First-principles data

r2SCAN gives MgMo2Pt (F-43m, no. 216) a width of the hyperbolic energy window of 0.00 eV, a CIELAB chroma C*_ab of 5, a CIE 1976 lightness (L*) of 80, a CIE a* of -5, a yellowness (b*) of 2 and a lowest plasma energy E_p over electric-field directions of 2.39 eV.
r2SCAN predicts that LiTl2Bi (Fm-3m, no. 225) has a width of the hyperbolic energy window of 0.00 eV, a CIELAB chroma C*_ab of 6, a CIE 1976 lightness (L*) of 83, a CIE a* of -2, a yellowness (b*) of -5 and a lowest plasma energy E_p over electric-field directions of 2.02 eV.